| Compound | Case | Theory | Remark | E_B(S 2p3/2) (adsorbate-free surface E_vac = 0, calibrated to one experimental line) [eV] | S 2p3/2 core-level shift with respect to the substrate line [eV] | Initial-state contribution to the S 2p3/2 core-level shift relative to the substrate peak [eV] | Final-state component of the S 2p3/2 CLS (referenced to the substrate line) [eV] |
|---|---|---|---|---|---|---|---|
| zinc-blende ZnS(110), with one H2S for each top Zn, a third of them split into SH and H | surface S atom (bonded to 2 H; accepting an H bond from S, donating an H bond to S; 2.2 Å above the adsorbate-free surface's top heavy atom) beside reacted HBr (split into Br (on Zn) and H (on S)), coverage 0.82 per nm² | r2SCAN ΔSCF on r2SCAN+rVV10 geometries | its lab check passed, but had no case like this; the surface is metastable, as it has a lower form; other products may be lower | 168.27 | 1.90 | 0.37 | 1.53 |